Computed values

Task: estimate the harmonic transition-state theory on rev-vdW-DF2 result for the dissociation of adsorbed CH3NC(CH)O into adsorbed CH3NC(C)O and H on Ru(10-11) (remark: this method missed its lab check on barriers).
Answer: log10 of the forward rate constant in s⁻¹ at 200 °C 9.6, log10 of the forward rate constant in s⁻¹ at 300 °C 10.3, log10 of the forward rate constant in s⁻¹ at 400 °C 10.8 and log10 of the backward rate constant in site⁻¹ s⁻¹ at 300 °C and unit coverages 5.2

Task: estimate the r²SCAN-D4//ωB97X-D3(BJ) result for the gas-phase dissociative ionization e⁻ + Y(MeCp)3 → Y(MeCp)2⁺ + MeCp + 2 e⁻ (remark: not checked against measurements).
Answer: 0 K thermochemical threshold energy 8.43 eV

Task: estimate the harmonic transition-state theory on r²SCAN+rVV10//rev-vdW-DF2 result for the bimolecular surface reaction of AlH3Cl and WO2Cl adsorbates to WHO2Cl and AlH2Cl adsorbates on the (110) face of tungsten (remark: the same calculation in rev-vdW-DF2 missed its lab check on barriers).
Answer: common logarithm of the rate constant of the forward reaction in s⁻¹ per site, at 200 °C and unit coverages 5.9, common logarithm of the rate constant of the forward reaction in s⁻¹ per site, at 300 °C and unit coverages 7.0, common logarithm of the rate constant of the forward reaction in s⁻¹ per site, at 400 °C and unit coverages 7.8 and log10 of the backward rate constant in site⁻¹ s⁻¹ at 300 °C and unit coverages 10.1

Task: estimate the HSE06 result for O on N's site in a stack of monoclinic HfO2(001) between TiN(111) electrodes (3.5 Å inside the electrode from interface 1, at a site bonded to 6 Ti, 6.3×10¹³ per cm²) (remark: one site in one model; far spins add noise; not checked against measurements).
Answer: E_f(EF,electrode) relative to molecular O2 and molecular N2 -1.54 eV

Task: estimate the r²SCAN result for substitutional Ga on the Si site at the Si-core 30° Shockley partial in the basal plane of hexagonal silicon carbide (SiC) (space group P63mc) (4H polytype, Burgers vector 1/3⟨1-100⟩, line along ⟨11-20⟩, glide plane (0001), core structure: glide set, with its core atoms paired along the line, one defect per 12.3 Å of line).
Answer: nearest-neighbor distance of Ga at the dislocation core, charge state -1 2.02 Å, net atomic charge of Ga at the dislocation core from Löwdin population analysis, charge state -1 0.57 e, distance r from the core center, most stable site, charge state -1 2.7 Å and excess Voronoi cell volume in the defect-free core at its preferred segregation site (charge state -1) 4.3 %

Q: What does harmonic transition-state theory on optB88-vdW//rev-vdW-DF2 give for the reaction cyclo[CH2CH2CH2CH2CH2CH2]* → cyclo[CH2CH2CH2CH2CH2CH]* + H* on Si-terminated hexagonal MoSi2(10-11) (remark: the same calculation in rev-vdW-DF2 missed its lab check on barriers)?
A: The log10 of the forward rate constant in s⁻¹ at 200 °C is -3.8, the log10 of the forward rate constant in s⁻¹ at 300 °C is -1.0, the log10 of the forward rate constant in s⁻¹ at 400 °C is 0.9, the log10 of the backward rate constant in site⁻¹ s⁻¹ at 300 °C and unit coverages is -2.5 and the log10 of the reaction probability per incident gas molecule at 300 °C is -11.4.

Q: What does r²SCAN + T-matrix and Boltzmann transport give for Sb on Ge's site in zinc-blende GeSi (space group F-43m) (ordered model, charge +1, no free-carrier scattering, 1e20 defects/cm³, 300 K, relaxation-time approximation) (remark: this method missed its lab check on dopants that give free carriers; the real, disordered material conducts heat much less well)?
A: The frequency below which phonons carry 50% of the heat is 1.7 THz and the phonon mean free path at 50% cumulative thermal conductivity is 880 nm.

Task: estimate the r²SCAN+rVV10 result for CHF3/RuAl(110), clean surface (adsorbed without dissociation, 1.00/nm²).
Answer: Bader charge on the adsorbate (net, positive for electron loss) -0.05 e and ΔΦ_ads 0.08 eV

Q: What does transition-state theory on HSE06-D3(BJ)//r²SCAN+rVV10 give for the reaction Si2H6(g) → Si2H5* + H* (dissociative adsorption) at the two atoms of one dimer (bare Si and bare Si) on clean Si(001)-2×1 (4-dimer supercell) (1.18 nm² surface cell) (remark: r2SCAN+rVV10 missed its lab check on barriers)?
A: The decadic logarithm of the rate per available site in 1/s, from the gas phase over the barrier, at 1 Torr and 600 °C is 4.4, the decadic logarithm of the rate per available site in 1/s, from the gas phase over the barrier, at 1 Torr and 800 °C is 3.9, the decadic logarithm of the rate per available site in 1/s, from the gas phase over the barrier, at 1 Torr and 1000 °C is 3.6, the log10 of the rate coefficient in s⁻¹ for crossing the barrier out of the adsorbed state at 400 °C is 11.1, the log10 of the rate coefficient in s⁻¹ for crossing the barrier out of the adsorbed state at 600 °C is 11.3 and the log10 of the rate coefficient in s⁻¹ for crossing the barrier out of the adsorbed state at 800 °C is 11.4.

Q: What does rev-vdW-DF2 give for hexafluorobutadiene adsorbed on Ir(111), with a quarter layer of O in fcc hollows (2×2) (coverage 0.98 per nm², reacted: split into F (on Ir) and C4F5 (on Ir and O), 1 C-F bond opened) (remark: not checked against measurements; other products may be lower)?
A: The adsorption energy of the reacted state relative to the gas-phase molecule (negative if exothermic) is -2.95 eV.

Task: estimate the PBE0-D3(BJ)//ωB97X-D3(BJ) result for electron-induced heterolysis of gas-phase Pt(CO) into the Pt anion and the CO cation (remark: not checked against measurements; includes a large, rough spin-orbit shift).
Answer: 0 K thermochemical threshold energy 15.04 eV

Q: What does r²SCAN give for H at the P position (HP) in zinc-blende aluminum phosphide (relaxed off-site H configuration, +2 charge state)?
A: The interatomic distance from H to each of its 2 nearest Al among the neighbours of H and of its original site is 1.92 Å, the H–Al bond-stretching force constant k (2 closest Al among the neighbours of H and of its original site) is 0.2 eV/Å², the hydrogen–aluminum separation for the 3rd to 4th closest Al atoms in the combined coordination environment of H and its starting site is 3.48 Å and the stretching constant k(H–Al) for the 3rd–4th nearest Al among atoms neighboring H or its starting site is -0.3 eV/Å².

Q: What does scalar-relativistic r²SCAN give for an isolated neutral O–Ti atom pair (lowest electronic state found, unrestricted calculation)?
A: The 2M_S at R = 0.125 Å is 0.00, the 2M_S at R = 0.15 Å is 0.00, the 2M_S at R = 0.2 Å is 0.00, the 2M_S at R = 0.25 Å is 0.00, the 2M_S at R = 0.3 Å is 0.00 and the 2M_S at R = 0.35 Å is 0.00.

Task: estimate the r²SCAN+rVV10 result for a freestanding (101)-oriented tetragonal HfO2 (P42/nmc) thin film with a thickness of 6 cation layers (planes indexed in a 3.6 × 3.6 × 5.2 Å lattice, bare surfaces, 2 dysprosium replacing hafnium and 1 oxygen vacancy per 45 Å² cell, dopants in the middle of the film) (remark: not checked against measurements; the doped film is only metastable).
Answer: avg. effective CN of Dy 7.3, mean distance from Dy to its bonded neighbours 2.310 Å, average Bader effective charge of Dy 2.13 e, nearest-neighbor Dy–Dy distance 3.52 Å, d_min(Dy–V_O) 4.07 Å and average bond vector change in regions remote from the dopants 0.13 Å

Q: What does r²SCAN give for an In atom (neighbours O at 2.11, 2.11, 2.14, 2.17 and 2.19 Å; H at 2.40 Å; nearest metal In at 3.16 Å; 2.4 Å from the defect) at interstitial H (charge 0; as H on metal; nearest metals In at 2.4 Å, Zn at 2.7 Å, Zn at 2.8 Å, Zn at 3.0 Å and In at 3.1 Å) in amorphous mixed oxide of indium, gallium and zinc in the atomic proportions 3:1:2 (remark: a learned potential made the glass; the structure isn't a minimum in HSE06; this method's Ga and In couplings were 30 to 70% too small in two measured radicals; the isotropic part lacks core polarization; this form is never the stable one in HSE06)?
A: The isotropic hyperfine parameter a for In-115 is -208 MHz, the weakest principal hyperfine coupling to the indium-115 nucleus is -205 MHz, the ¹¹⁵In hyperfine coupling tensor principal component (intermediate in magnitude) is -208 MHz and the principal value of A(¹¹⁵In) with the largest magnitude is -211 MHz.

Q: What does a mean-field microkinetic model on r²SCAN+rVV10//rev-vdW-DF2 (worse than guessing on published processes) give for ALD of Mo (thermal mode, substrate Mo(110), reactant 1 Mo((CH3)3CN)2(N(CH3)2)2, reactant 2 H2O) (doses: 10 Pa for 2 s then 100 Pa for 10 s, with 5 s purges) (remark: this model missed its lab check; the model has no sink for the precursor's carbon, so any that stays limits growth; saturation is unsure, as dense layers rebuild the surface; no growth of Mo, with solid MoO2 favoured; that may be false, as this functional puts deposition too far uphill; not yet steady)?
A: The net number of Mo atoms deposited per unit area per cycle at 400 °C is 0.00 atoms/nm².